DFT results

formula; space group; theory; permittivity at 633 nm (ε1); permittivity at 633 nm (ε2)
YZrRh; P-62m; r2SCAN meta-GGA; -0.12; 14
Zr6MoAu; I4/mmm; r2SCAN meta-GGA; -4.2; 27
VCoAl2; P4/mmm, no. 123; r2SCAN meta-GGA; -2.5; 18
MgPd5Ag4; P4/mmm, no. 123; r2SCAN meta-GGA; -7.3; 17
MgRu2Sn; P4/mmm, no. 123; r2SCAN meta-GGA; 3.6; 8.1
SrAg3Zn2; Cmcm, no. 63; r2SCAN meta-GGA; -15; 15
Hf6RuAl2; P-62m, no. 189; r2SCAN meta-GGA; 2.9; 17
Nb4PtC2; Cmcm, no. 63; r2SCAN meta-GGA; -2.6; 23
ScPd6Cu5; Cmmm; r2SCAN meta-GGA; -5.1; 23
Sr2Rh3PdGe4; P-4m2; r2SCAN meta-GGA; -7.6; 8.4
YMgRh2; P4/mmm, no. 123; r2SCAN meta-GGA; -3.9; 18
Ti2InC; P63/mmc; r2SCAN meta-GGA; 6.8; 23
LaNiCuGa5; Imm2, no. 44; r2SCAN meta-GGA; -4.4; 29
Y6C2O2N; C2/m, no. 12; r2SCAN meta-GGA; 4.6; 6.6
K2AgPdF6; Fm-3m; r2SCAN meta-GGA; 3.3; 0.50
La2Pt4CuAs3; P-4m2, no. 115; r2SCAN meta-GGA; 4.8; 17
Ba8PdPt3; R-3m, no. 166; r2SCAN+rVV10; -0.78; 7.2
CaLa3S4; Cmmm, no. 65; r2SCAN meta-GGA; -0.65; 1.9
La2Ni4GaSn3; P-4m2; r2SCAN meta-GGA; -2.3; 12
V2Ru5Rh; I4/mmm, no. 139; r2SCAN meta-GGA; -7.4; 45
Pd2PtZn3; P4/mmm, no. 123; r2SCAN meta-GGA; -5.3; 12
CaRhZn; Imma, no. 74; r2SCAN meta-GGA; -6.8; 16
La4YGa5; P4/mmm; r2SCAN meta-GGA; -5.9; 26
Ti4FeCo5; P4/mmm, no. 123; r2SCAN meta-GGA; 12; 25
Pd5SbSe2; I4/mmm, no. 139; r2SCAN+rVV10; 2.3; 26
InSn; P21/m, no. 11; r2SCAN meta-GGA; -36; 22
Y6Ge2Te3Se; C2/m, no. 12; r2SCAN+rVV10; 6.0; 9.4
Sc3Ni2Si3; Cmcm, no. 63; r2SCAN meta-GGA; 3.6; 17
cementite-type Pd3P; -; r2SCAN meta-GGA; -3.8; 17
Ag5Au; P4/mmm; r2SCAN meta-GGA; -17; 1.5
Pd9SnBi2; P4/mmm, no. 123; r2SCAN meta-GGA; -8.7; 35
La2SbS5; Pbam; r2SCAN meta-GGA; 11; 4.3